First-principles data

Calculations on V on Zn's site in HgZn2S3 (space group Fdd2) (site 8a at 0 0 1.0, in the growth that favours it most) with r²SCAN with HSE06 band edges yield a formation energy with Fermi level at valence band top (charge +3) of -1.01 eV, a formation energy with Fermi level at valence band top (charge +2) of -0.82 eV, a formation energy with Fermi level at valence band top (charge +1) of -0.49 eV and a formation energy with Fermi level at valence band top (charge 0) of 1.36 eV.

With hybrid DFT (HSE06), we obtain for Ga on Al's site next to Ti on Al's site in wurtzite AlN (space group P63mc) (remark: shallow levels aren't counted) a highest stable charge of 1 e and a lowest stable charge of -1 e.

With r²SCAN with HSE06 band edges, we obtain for cobalt at the magnesium position in orthorhombic LaMg$_2$NbN$_4$ (space group Pmn2$_1$, #31) (growth conditions most conducive to defect formation) a formation energy with Fermi level in mid gap of 1.62 eV.

With DFT (r2SCAN), we obtain for the orthorhombic BaTi$_4$O$_9$(012) surface (space group Pmmn, #59) (O-terminated, with Ba (out of BaTi$_2$O), TiO$_3$, Ti, O, O, O, O, Ti$_2$O (out of BaTi$_2$O) and O beneath, from the bulk band edges) an ionization potential of 6.57 eV.

With r²SCAN+rVV10 with HSE06 band edges, we obtain for nitrogen at the selenium position in tetragonal Mg$_4$TeSe$_2$S (space group P$\bar{4}$m2, #115) (remark: further charges may be stable) a unpaired electrons (charge 0) of 1 and a unpaired electrons (charge -1) of 0.00.

Calculations on a vacancy on the gallium sublattice in α-AgGaO$_2$ (space group R$\bar{3}$m, #166) with hybrid DFT (HSE06) yield a transition level above valence band (-2/-3) of 0.94 eV and a transition level below conduction band (-2/-3) of 1.08 eV.

Calculations on a vacancy on the oxygen sublattice in tetragonal Ba$_3$SiO$_5$ (space group I4/mcm, #140) (4c site (0, 0, 0)) with r²SCAN with HSE06 band edges (remark: further charges may be stable) yield a zero phonon line (hole capture at charge +1) of 2.52 eV, a relaxation energy (hole capture at charge +1) of 0.77 eV, a mean phonon energy (hole capture at charge +1) of 43 meV, a lower bound on the Huang Rhys factor (hole capture at charge +1) of 18.1, a classical barrier to nonradiative capture (hole capture at charge +1) of 0.99 eV and an emission peak if radiative (hole capture at charge +1) of 1.74 eV.

With r²SCAN with HSE06 band edges, we obtain for a vacancy on the antimony sublattice in trigonal Sr$_3$Ga$_3$SbSi$_2$O$_{14}$ (space group P321, #150) a zero phonon line (electron capture at charge -1) of 2.77 eV and a relaxation energy (electron capture at charge -1) of 3.62 eV.

With r²SCAN+rVV10, we obtain for the tetragonal ThNI(001) surface (space group P4/nmm, #129) (I-terminated, with Th beneath) a cleavage energy of 18.2 meV/Å² and a tensile surface stress averaged over directions of 0.1 N/m.

With DFT (r2SCAN), we obtain for a neutral Ge vacancy in BaGe4O9 (space group P321) (site 6g at 0.15 0.66 0.59, Ge-rich) a formation energy of 8.97 eV.

Calculations on the trigonal Mg$_3$Nb$_6$O$_{11}$(0001) surface (space group P$\bar{3}$m1, #164) (terminated by half a plane of Mg, with Mg and 3 O beneath, from the bulk band edges) with DFT (r2SCAN) yield an electron affinity of 2.83 eV.

Calculations on a random mixed crystal of ScInSi$_2$O$_7$ (space group C2/m, #12) with DFT (r2SCAN) yield a formation energy of -2.97 eV/atom.